Simulation summary

Crystal	System	Theory	Remark	Rice-Wang change in the work of separation per solute atom (negative if embrittling) (solute at its most stable site on either fracture surface) [eV]
Re at the Σ9 (114)[1-10] symmetric tilt grain boundary in bcc W	one solute atom per 0.85 nm²	RPBE	only its sign in r2SCAN was checked against measurements	0.29